crystal, case, theory, remark, result
α-cristobalite SiO2(101) with 4.9 single silanols per nm², "etch step (*O)3SiCl + Cl2(g) → (*O)2SiCl2 + *OCl (Cl2 breaking the Si-O back bond), 1.63 nm² cell", r²SCAN+rVV10, so low a frequency is only rough, transition-state imaginary frequency ν‡ (lower limit) 130 1/cm
Cl-terminated Si(111), "reaction P(SiH3)3(g) + Cl* → P(SiH3)2* + SiH3Cl(g) (exchange with a surface group; the two bonds swap partners) at a surface Si atom, 1.15 nm² cell", r²SCAN+rVV10, so low a frequency is only rough, transition-state ν_imag (lower bound) 80 1/cm